First-principles data

- amorphous HfO₂ surface with an OH density of 6.7 nm⁻², reaction O-H* + Mo(NtBu)2(NMe2)2 → O-Mo(NtBu)2(NMe2)* + HNMe2 (Mo(NtBu)2(NMe2)2 = bis(tert-butylimido)bis(dimethylamido)molybdenum), in-plane cell area 2.39 nm²: r2SCAN+rVV10 (remark: one patch of a glass that a learned potential made) q_Bader of the reacting O atom at the transition state -1.33 e, q_Bader of the reacting H atom at the transition state 0.59 e, q_Bader of the reacting Mo atom at the transition state 2.29 e, q_Bader of the reacting N atom at the transition state -1.18 e
- amorphous SiO₂ surface with an OH density of 4.1 nm⁻², reaction O-[C10H23Si]* + Hf(NMe2)4 → O-Hf(NMe2)3* + [C10H23Si]NMe2 (Hf(NMe2)4 = tetrakis(dimethylamido)hafnium) at a full inhibitor layer of (dimethylamino)dimethyl(octyl)silane (bound by SiMe2(nOct)(NMe2) + H* → SiC10H23* + C2H7N; 2.8 per nm²), in-plane cell area 1.45 nm²: r2SCAN+rVV10 (remark: one patch of a glass that a learned potential made; the slab has a lower form) q_Bader of the reacting O atom at the transition state -1.63 e, q_Bader of the reacting Si atom at the transition state 2.98 e, q_Bader of the reacting Hf atom at the transition state 2.45 e, q_Bader of the reacting N atom at the transition state -1.41 e